Compound & Symmetry & Functional & Remark & ΔHf [eV/atom] \\
\hline
In3S3Sb & Cm, No. 8 & DFT (r2SCAN) & - & -0.54 \\
CNVW & R-3m, No. 166 & DFT (r2SCAN) & - & -0.38 \\
MgHfZn & I4mm & hybrid DFT (HSE06) & - & -0.04 \\
B7N5P2 & I-4m2, No. 119 & DFT-LDA & doubtful: it includes the strain energy of another functional's geometry & -0.85 \\
Y2CuPt & Fm-3m & DFT (r2SCAN) & - & -0.80 \\
intermetallic CaMgIn2 & Fm-3m, No. 225 & hybrid DFT (HSE06) & - & -0.33 \\
Bi2S2Se & Pnnm, No. 58 & PET-OMat-S (machine-learned potential) & - & -0.32 \\
HfTi2C (hafnium titanium carbide) & Cmmm, No. 65 & DFT-LDA & - & -0.47 \\
LuWN3 & R3c & SevenNet-0 (machine-learned potential) & - & -1.03 \\
CuNiO2 (copper nickel oxide) & Pmmm, No. 47 & DFT (r2SCAN) & doubtful & -0.87 \\
AsGaTe2 & R-3m, No. 166 & DFT (PBEsol) & - & -0.07 \\
intermetallic WNi6In & P4/mmm, No. 123 & DFT (PBEsol) & - & -0.12 \\